Calculated properties

At the optB88-vdW//r²SCAN+rVV10 level, the reaction [C4H9S]* + RuCp2 → C5H5* + [C4H9S]Ru(C5H5) (RuCp2 = bis(cyclopentadienyl)ruthenium) at a full inhibitor layer of butanethiol (bound by BuSH → C4H9S* + ½ H2; 5.6 per nm²), less one molecule per cell, on clean (100) surface of TiN (simulation cell cross-section 1.78 nm²) (remark: not checked against measurements; from a constrained structure, not a true saddle; the reference layer relaxed to a lower form) shows a transition-state energy referenced to the reactants at infinite separation of 3.89 eV and an activation energy from the adsorbed state of 4.55 eV.
At the rev-vdW-DF2//r²SCAN+rVV10 level, the reaction Hf(NMe2)4 → C8H23HfN4* + H* (by C-H scission; Hf(NMe2)4 = tetrakis(dimethylamido)hafnium) at a full inhibitor layer of butyl(dimethylamino)dimethylsilane (bound by SiMe2(nBu)(NMe2) → SiC8H20N* + ½ H2; 2.0 per nm²) on clean W(110) (simulation cell cross-section 1.48 nm²) (remark: not checked against measurements; an unconfirmed saddle; the inhibitors move aside, over an unknown barrier) shows a transition-state energy referenced to the reactants at infinite separation of 0.80 eV, an activation energy from the adsorbed state of 1.61 eV and a transition-state destabilization by the inhibitor (positive if raised), inhibited minus uninhibited surface at their respective best sites of 3.84 eV.
At the rev-vdW-DF2//r²SCAN+rVV10 level, the reaction O-H* + HfCp(NMe2)3 → O-Hf(C5H5)(NMe2)2* + HNMe2 (HfCp(NMe2)3 = (cyclopentadienyl)tris(dimethylamido)hafnium) at a full inhibitor layer of butylphosphonic acid (bound by BuPO3H2 + OH* → PC4H10O3* + H2O; 3.3 per nm²), less one molecule per cell, on OH-terminated amorphous HfO2 (6.7 OH nm⁻²) (simulation cell cross-section 1.19 nm²) (remark: not checked against measurements; from a constrained structure, not a true saddle; one patch of a glass that a learned potential made) shows a transition-state energy referenced to the reactants at infinite separation of -0.72 eV, an activation energy from the adsorbed state of 0.33 eV and a transition-state destabilization by the inhibitor (positive if raised), inhibited minus uninhibited surface at their respective best sites of 0.68 eV.
At the ωB97M-V//r²SCAN+rVV10 level, the reaction [C6H5N]H* + HfCl4 → [C6H5N]HfCl3* + HCl at a full inhibitor layer of aniline (bound by aniline → C6H6N* + H*; 1.4 per nm²) on dried amorphous SiO2, with strained, exposed Si and 1.4 free OH per nm² (1.45 nm² cell) (remark: not checked against measurements; from a constrained structure, not a true saddle; one patch of a glass that a learned potential made; the slab has a lower form) shows a transition-state energy referenced to the reactants at infinite separation of 0.44 eV and an activation energy from the adsorbed state of 1.80 eV.